A free-standing 2D crystal of CoBr$_2$ (under an in-plane biaxial strain of -1.5%) was studied in DFT-PBEsol, where its mean nearest-neighbour (NN) spacing equals 2.516 angstrom, its geometric thickness (center to center of the outermost atoms) equals 2.894 angstrom, its minimum first-shell distance around Br equals 2.516 angstrom and its d$_{max}$ from Br to its first coordination shell equals 2.516 angstrom.
Within MACE-MPA-0 (machine-learned potential), KLaHf2S6 (P4/mmm) is found to have a lowest zone-centre optic mode frequency (negative when imaginary) of -85.69 cm^-1.
Within DFT-PBE, HfCrCN (R3m, #160) (pressurized to 5 GPa) is found to have a N(E) within ~0.2 eV of E$_F$ of 0.476 states/eV per atom, a Fermi velocity averaged over the Fermi surface of 3.222 10⁵ m/s, a spin polarization around the Fermi energy of 54.91 % and a largest local magnetic moment (spin contribution) of 2.343 Bohr magnetons.
Pb$_2$FeTaO$_6$ (Pmm2, #25) was studied in DFT-PBEsol (remark: not the ground state; doubtful: it includes the strain energy of another functional's geometry), where its formation energy per atom equals -1.78 eV/atom.